Crystal	System	Method	Greatest force pulling the departing fragment back [eV/Å]	Rise of the departing fragment at the greatest force [Å]
Mo(110), with half a layer of O in threefold hollows (2×1), then modified (added F: 7.2 per nm²)	recoil ejection of MoO from the surface, kick along the outward normal to the group MoO as a whole with ligands that it shared with its neighbours, which has 10 Mo-Mo, 1 Mo-F, 1 Mo-O and 2 O-Mo bonds to the surface and whose Mo lies 1.42 Å below the highest atom, 1.12 nm² cell at 0 K, one trajectory after a recoil of 15.35 eV, the departing fragment being the kicked atoms with any ligands that hung on them, less any that have broken away	r²SCAN molecular dynamics	9.71	0.50
initially clean Al(100) with 3.1 F atoms added per nm²	recoil ejection of AlF from the surface, kick along the outward normal to the group AlF as a whole, which has 3 Al-F bonds to the surface and whose Al lies 1.62 Å below the highest atom, 1.27 nm² cell at 0 K, one trajectory after a recoil of 8.665 eV, the departing fragment being the kicked atoms with any ligands that hung on them, less any that have broken away	r²SCAN molecular dynamics	6.47	0.76